Calculated properties

crystal & system & method & shortest intracluster Co–Co distance [Å] & shortest bond length to surface N [Å] & total Bader charge of the cluster [e] & cluster net spin magnetic moment from Hirshfeld analysis [μB] & E_adh, frozen free-cluster reference (positive = bound) [eV] \\
\hline
a 6-atom Co cluster on bare AlN(10-10) & lowest heaped or upright form & r2SCAN+rVV10 & 2.27 & 1.89 & -0.02 & 12.2 & 9.54 \\